Computed values

At the DD-PBE0 on HSE06 geometries level, the Ag(Si) defect in 4H-carborundum (4H polytype, charge +1, spin 1, on the hexagonal site of Si, about C1 symmetry, nucleus: Si with 4 C at 1.86 to 1.89 Å, 1.86 Å from the atom with the most spin) shows a Voronoi atomic spin population ρ of 0.008 electrons.

At the RPBE ΔSCF on r²SCAN+rVV10 geometries level, a C atom (in C3H7Si; bonded to 3 H and Si) of reacted SiMe3Cl (split into C3H7Si (on Ti), 2 × H (on Ti) and Cl (on Ti)) on pristine titanium (0001) substrate (adsorbed at an areal density of 0.84/nm²) (remark: not checked against measurements; other products may be lower) shows a vacuum-referenced C 1s binding-energy shift (work function of the adsorbate-free surface added) vs. C bonded to 3 H and Si in gas-phase trimethylsilyl chloride of -1.35 eV.

At the r2SCAN meta-GGA level, Hf-on-In substitutional defect near the amorphous HfO₂/amorphous In₂O₃ heterointerface (3.0 Å from interface 1 in a-In₂O₃, coordinated by 6 O) (remark: one site in one model; one charge is only metastable; the glass itself may hold the carrier) shows a trap energy ET − EV for the +2/+1 transition, with respect to the a-In₂O₃ valence band of -0.23 eV.

According to DD-r²SCAN, the Os(Ti) defect in antiferrodistortive strontium titanium oxide (total spin moment of 3 μB in the +1 charge state and 2 μB in the 0 charge state) (remark: depends on the cell's size; may include a distortion of the host itself) has a trap level Et − Ev (0/+1) of 2.83 eV and a trap depth Ec − Et (0/+1) of 0.92 eV.

At the r2SCAN meta-GGA level, Zn on Ga's site at the threading screw (c-type) dislocation in GaN (gallium(III) nitride) (No. 186) (b = [0001], line direction [0001], lowest-energy core found, one defect every 10.4 Å along the line) shows a distance between zinc and its closest atom in the bulk, charge -1 of 2.02 Å and a q_Löwdin(Zn), bulk, defect charge -1 of 1.50 e.

According to HSE06 hybrid DFT, the (Ga(Al) + Si(Al)) complex in corundum (aluminium oxide) (charge 0, spin 1/2, about C3 symmetry, nucleus: Al with 6 O at 1.83 to 2.00 Å, 3.77 Å from the atom with the most spin, mean of 3 alike) (remark: this charge is never the stable one) has a Voronoi atomic spin population ρ of 0.002 electrons and a net s-electron spin within the atom's projector augmented-wave sphere of 0.001 electrons.

At the r²SCAN + transition-state theory with a kT/h prefactor level, a C DB with three Si nearest neighbours near the interface of SiO₂/4H-SiC, polar faces (0.8 Å into the 4H-SiC from interface 2, the C face, (000-1), of 4H-SiC against SiO2, total charge 0, reaction: C• + NH3 → C-NH2 + H) (remark: one path at one site in one model; not checked against measurements) shows a common logarithm of the forward rate coefficient in s⁻¹, with zero-point correction, at 125 °C of -7.8, a common logarithm of the forward rate coefficient in s⁻¹, with zero-point correction, at 400 °C of 0.9, a log10 k_−1 (k_−1 in s⁻¹, reverse step, ZPE-corrected) at 125 °C of 3.3 and a log10 k_−1 (k_−1 in s⁻¹, reverse step, ZPE-corrected) at 400 °C of 7.4.

At the RPBE//r²SCAN+rVV10 level, the reaction Cu(NH3)* + NH3(g) → Cu(NH3)2* at a top Cu atom (originally bonded to 3 Br) on CuBr(110) (1.78 nm² cell) (remark: not checked against measurements; a state is an ion pair, not a neutral adsorbed molecule; the whole slab distorted, so it may not be the real surface) shows a ligand-uptake reaction energy of -0.48 eV.

According to GGA-PBEsol, the band of the Zr-O stretch of O bonded to two Hf and Zr (mixed with the skeletal bend at Hf bonded to Cl and six O; one mode per cell) at the reacting site after the step O-H* + ZrCl4 → O-ZrCl3* + HCl on (-111) facet of monoclinic HfO₂ hydroxylated to 2.3 terminal and 2.3 bridging OH sites per nm² (cell area 1.3 nm²) (remark: not checked against measurements; the product may have lower forms) has a surface-normal component of the infrared intensity per cell of 96 km/mol.

According to r²SCAN+rVV10, one He atom on free-standing graphene with a divacancy rebuilt as three pentagons and three heptagons (at the transition state for permeation) has a sheet deformation energy of 0.53 eV and a net spin magnetic moment μs of 0.00 μ_B.

According to r²SCAN+rVV10//rev-vdW-DF2, Cu(dmap)2 adsorbed on Al-terminated θ-CuAl2(001) precovered with 2.7 C2H5 per nm² (1.83 nm² cell, dmap: 1-dimethylamino-2-propoxide) (remark: the same calculation in rev-vdW-DF2 missed its lab check on clean surfaces; the surface itself rearranges; an adsorbed state may be short-lived; a bond is so stretched that an adsorbate may be little more than its pieces) has a change in adsorbate binding energy from the clean surface (positive = weakened, negative = strengthened) of -0.07 eV.

At the transition-state theory on rev-vdW-DF2//r²SCAN+rVV10 level, the ligand transfer O* + PF5 → O-PF4* + F*, which hands F to a top Si atom (originally bonded to 4 O) on amorphous SiO₂ with 1.4 free OH per nm² (1.45 nm² surface cell) (remark: not checked against measurements; one patch of a glass that a learned potential made; the site is in a strained three-membered ring; the surface is metastable, as it has a lower form) shows a log10 of the rate of passing over the activation barrier in s⁻¹ per available site, gas reactant at 1 Torr, 150 °C of -0.6, a log10 of the rate of passing over the activation barrier in s⁻¹ per available site, gas reactant at 1 Torr, 250 °C of -0.4, a log10 of the rate of passing over the activation barrier in s⁻¹ per available site, gas reactant at 1 Torr, 350 °C of -0.3, a log10 of the rate constant (s⁻¹) from the adsorbed state at 150 °C of 6.9, a log10 of the rate constant (s⁻¹) from the adsorbed state at 250 °C of 7.9 and a log10 of the rate constant (s⁻¹) from the adsorbed state at 350 °C of 8.6.

At the transition-state theory with Eckart tunneling on ωB97M-V//ωB97X-D3(BJ) level, the gas-phase ligand exchange BBr3 + BCl3 → BBr2Cl + BBrCl2 (remark: not checked against measurements) shows a log10 of the ratio of reaction rate to collision rate at 100 °C in the high-pressure limit of -13.6, a log10 of the ratio of reaction rate to collision rate at 200 °C in the high-pressure limit of -11.8, a log10 of the ratio of reaction rate to collision rate at 300 °C in the high-pressure limit of -10.6 and a log10 of the ratio of reaction rate to collision rate at 400 °C in the high-pressure limit of -9.8.

At the r²SCAN+rVV10 level, one He atom in amorphous Ta3N5 (at one cell's bottleneck, in a ring of 4 Ta and 4 N atoms, centred 1.84 Å from the nearest atom of the undisturbed glass, closest contact He to N 2.04 Å, at the transition state) (remark: a learned potential made the glass; bonds of the glass change) shows a rigid-host harmonic ω_max of the guest of 830 cm-1 and a 2nd highest harmonic frequency of the guest (host atoms fixed) of 750 cm-1.

According to RPBE + transition-state theory with a kT/h prefactor, an O vacancy near the SiO₂/Si₀.₅Ge₀.₅(001) interface, with Si₀.₅Ge₀.₅ strained to Si (2.0 Å into the amorphous SiO2 from interface 1, total charge 0, reaction: Si-Si + HF → Si-F + H-Si) (remark: one path at one site in one model; an end point may not be fully relaxed; more than one step, with one saddle converged; not checked against measurements) has a common logarithm of the forward rate coefficient in s⁻¹, with zero-point correction, at 125 °C of 0.6 and a common logarithm of the forward rate coefficient in s⁻¹, with zero-point correction, at 400 °C of 5.9.

At the r2SCAN meta-GGA level, an O atom (bonded to 3 Ga and 1 Zn; to 2 Ga and 1 Zn without the defect; 2.44 Å from the defect) at interstitial H (charge -1; as H on metal; nearest metals Ga at 1.6 Å, Ga at 2.0 Å, Ga at 2.5 Å, Ga at 3.1 Å and Zn at 3.4 Å) in amorphous Ga-Zn oxide (Ga:Zn = 2:1) (remark: not checked against measurements; a learned potential made the glass; usually not the lowest form at this charge; without the cell's charged background, about 0.2 eV higher per unit of positive charge; with the core hole its sign may differ) shows an O 1s BE shift (initial state only) vs. mean O BE of the defect-free film of 0.05 eV and an initial-state O 1s core-level shift (CLS) from the same atom's binding energy in the pristine structure of -0.40 eV.

At the HSE06 hybrid DFT level, the (Y(Al) + V(N)) complex in wurtzite aluminium nitride (No. 186) (most stable configuration of each charge state) (remark: not checked against measurements) shows a ΔE^f (q = +1, EF = Ev, hydrostatic, ΔV/V0 = -1.5%) of 179 meV, a ΔE^f (q = +1, EF = Ev, hydrostatic, ΔV/V0 = +1.5%) of -182 meV, a change in defect formation energy at -2% biaxial strain in the (001) plane for charge state +1, with the Fermi level at the VBM of 262 meV, a change in defect formation energy at +2% biaxial strain in the (001) plane for charge state +1, with the Fermi level at the VBM of -313 meV, a ΔE_form (-1% strain, uniaxial stress ∥ [100], q = +1, EF at VBM, most stable orientation) of 9 meV and a ΔE_form (+1% strain, uniaxial stress ∥ [100], q = +1, EF at VBM, most stable orientation) of -67 meV.

According to rev-vdW-DF2, monolayer GaS on a polar monolayer of CuGaP2Se6 (√3×√3 on 1×1 cells, rotated by 30°, the polar layer strained to fit, as the polar layer's dipole switches from away from GaS to toward it) (remark: not checked against measurements) has a change in electrostatic potential difference (top vacuum minus bottom vacuum) of 0.565 V and a shift in mean atomic-site electrostatic potential of GaS with respect to that of the polar layer of 0.253 V.

According to GGA-PBEsol, Au on Pt's site at the 1/2⟨110⟩ 60° dislocation in Pt (platinum) (No. 225) (b = 1/2⟨110⟩, ξ ∥ ⟨110⟩, (111) glide plane, defect repeated periodically every 8.3 Å along the line) (remark: the same calculation in r2SCAN missed its lab check in other metals) has a segregation energy to the dislocation, sign chosen so that positive means attraction of 0.25 eV.

According to r2SCAN meta-GGA, an O atom (bonded to 2 Ga and 2 Zn; 3.77 Å from the defect) at an O vacancy (charge +2; the missing O was bonded to 1 Ga and 3 Zn; nearest metals Zn at 2.1 Å, Ga at 2.3 Å, Zn at 2.5 Å, Zn at 2.7 Å and Zn at 2.9 Å) in amorphous Ga-Zn oxide (Ga:Zn = 1:2) (remark: not checked against measurements; a learned potential made the glass; includes a lasting rearrangement of the glass; without the cell's charged background, about 0.2 eV higher per unit of positive charge; with the core hole its sign may differ) has an O 1s BE shift (initial state only) vs. mean O BE of the defect-free film of 0.05 eV and an initial-state O 1s core-level shift (CLS) from the same atom's binding energy in the pristine structure of 0.21 eV.

At the HSE06 on r²SCAN geometries level, an In atom (bonded to 4 O; to 5 O without the defect; 3.42 Å from the defect) at interstitial H (charge +1; as a hydroxyl; nearest metals Zn at 2.5 Å, Zn at 2.6 Å, In at 2.8 Å, In at 2.8 Å and In at 3.2 Å) in a-In–Ga–Zn–O with cation ratio In:Ga:Zn = 2:1:2 (remark: such values missed their lab check, which had only other elements; a learned potential made the glass; includes a lasting rearrangement of the glass) shows a ¹¹⁵In quadrupole coupling C_Q (eQV_zz/h) of 230 MHz.

At the DD-PBE0 on HSE06 geometries level, the Fe(C) defect in diamond (carbon) (charge +1, spin 1/2, about D2d symmetry, nucleus: C with 4 C at 1.54 to 1.55 Å, 2.96 Å from the atom with the most spin, mean of 12 alike) shows an isotropic ¹³C hyperfine coupling constant of -1.15 MHz, a b(¹³C) (where A∥ = a + 2b) of 0.89 MHz and a Voronoi atomic spin population ρ of -0.001 electrons.

At the r²SCAN+rVV10//rev-vdW-DF2 level, atomic I adsorbed on Co/Si-terminated CoSi(100) precovered with 1.9 (EtCp) per nm² (surface cell area 1.56 nm²) (remark: the same calculation in rev-vdW-DF2 missed its lab check on clean surfaces; the slab's lower magnetic state isn't used) shows an adsorption energy (negative values indicate binding) of -2.92 eV.

According to HSE06 (partly with r²SCAN force constants) + T-matrix and Boltzmann transport, the Zn(In) defect in bixbyite indium sesquioxide (In(C2) site, +3 charge state, 2 unpaired electrons, without free-carrier scattering, defect density 1×10^20 cm^-3) (remark: the same calculation in r2SCAN missed its lab check on dopants that give free carriers; leaves out scattering by the defect's spin or reorientation; rough, as an atom is too loosely held to be harmonic) has an average phonon-defect relaxation rate 1/τ at 0.5 THz, mass mismatch only of 0.0027 ns⁻¹, an average phonon-defect relaxation rate 1/τ at 1 THz, mass mismatch only of 0.042 ns⁻¹, an average phonon-defect relaxation rate 1/τ at 1.5 THz, mass mismatch only of 0.21 ns⁻¹, an average phonon-defect relaxation rate 1/τ at 2 THz, mass mismatch only of 0.67 ns⁻¹, an average phonon-defect relaxation rate 1/τ at 3 THz, mass mismatch only of 4.1 ns⁻¹ and an average phonon-defect relaxation rate 1/τ at 4 THz, mass mismatch only of 18 ns⁻¹.

According to binary-encounter-Bethe (BEB) theory on G0W0 levels//ωB97X-D3(BJ), gaseous SnMe2F2 (name: difluorodimethyltin) (remark: not checked against measurements) has an electron-impact total ionization cross section (TICS) at 100 eV of 11.6 Å², an electron-impact total ionization cross section (TICS) at 200 eV of 9.60 Å², an electron-impact total ionization cross section (TICS) at 500 eV of 5.85 Å² and an electron-impact total ionization cross section (TICS) at 1000 eV of 3.60 Å².

According to PBEsol at r²SCAN's lattice, Si on As's site next to Te on As's site in zinc-blende GaAs (F-43m) (charge 0, Cs symmetry, local vibrational mode: the highest of 3) has a harmonic vibrational frequency (64-site supercell, single k-point) of 398 cm-1.

At the r2SCAN meta-GGA level, an extra Ca atom in amorphous Si2N2O (charge 0, mean over cells) (remark: not checked against measurements; a learned potential made the glass; the guest binds to a flaw of the glass in some cells; a lower path may be missing; the glass settles at the lowest site, which raises the barrier) shows a migration energy barrier to a distance of 10 Å, referenced to the lowest site of 3.57 eV.

At the HSE06 on r²SCAN geometries level, an In atom (bonded to 5 O; 3.86 Å from the defect) at an O vacancy (charge 0; the missing O was bonded to 2 In and 1 Ga; nearest metals In at 1.9 Å, In at 2.1 Å, Ga at 2.2 Å, In at 3.6 Å and In at 3.6 Å) in amorphous In-Ga oxide (In:Ga = 2:1) (remark: such values missed their lab check, which had only other elements; a learned potential made the glass; it may ionize in a larger cell) shows a ¹¹⁵In quadrupole coupling C_Q (eQV_zz/h) of -192 MHz.

According to ωB97M-V/SMD//B3LYP-D4, the aqueous cleavage of the Si-Ge bond of Si(OH)-Ge at a corner of a ten-atom cage cut from silicon and capped with H, as on a (111) face, with Si elsewhere (a cluster model of SiGe) by water (direct mechanism in pure water, no adduct, 3 extra explicit H2O) (remark: this method missed its lab check) has an electronic energy of the reactant complex relative to the isolated reactants of -34.6 kJ mol⁻¹, an electronic energy of the first transition state relative to the separated reactants (Si-O forms, Si-Ge breaks and H transfer) of 24.8 kJ/mol, a ΔE_elec of the intermediate (bond ruptured, new substituent on the central atom) relative to infinitely separated reactants of 22.4 kJ mol⁻¹, an electronic energy of the hydrogen-transfer transition state (TS2) referenced to the infinitely separated reactants of 37.3 kJ mol⁻¹ and an electronic energy ΔE of the product complex referenced to the free reactants of -87.1 kJ mol⁻¹.

At the LAK on r²SCAN geometries level, an O atom (of a hydroxyl; neighbours Ga at 1.88 Å (which has 4 O), Ga at 1.88 Å (5 O); H at 1.015 Å; 1.01 Å from the defect) at interstitial H (charge -1; as a hydroxyl; nearest metals Ga at 2.4 Å, Ga at 2.4 Å, Ga at 2.5 Å, Ga at 3.0 Å and Ga at 3.2 Å) in Ga₂O₃ (amorphous) (remark: such values missed their lab check; a learned potential made the glass; metals trap two of the electrons) shows a ¹⁷O quadrupole coupling constant (C_Q) of 6.78 MHz and a quadrupole asymmetry parameter η of 0.55.

According to optB88-vdW//rev-vdW-DF2, SiF₃CH₃ on the Si-terminated ZrSi₂(021) surface (axes c < a < b) (remark: the same calculation in rev-vdW-DF2 missed its lab check) has an adsorption energy (negative values indicate binding) of -0.37 eV and a reaction energy of formation from gaseous CH₄, SiH₄, HF and H₂ of -4.39 eV.

At the rev-vdW-DF2 level, the formation of Ir(CH₂CHCH₂)(CO)₂* and CO* from Ir(CH₂CHCH₂)(CO)₃* on the (111) facet of Ir already carrying 5.6 CO* per nm² (surface cell area 1.61 nm²) (remark: the barrier may be far too high, as the path may not begin at the reactant's lowest pose) shows a dTS(Ir-C), breaking bond of 2.69 Å, a transition-state imaginary-mode wavenumber with immobile slab atoms, sign dropped of 90 cm-1, a net QTAIM charge on the adsorbate in the transition state of -0.32 e and a zero-point energy correction to the forward activation energy of -0.07 eV.